First-principles data

zinc-blende cadmium monoxide, under biaxial strain of +2% in the (110) plane
functional: PBE
elastic strain energy: 4.713 meV atom⁻¹
mean in-plane stress (negative in compression): 2.332 GPa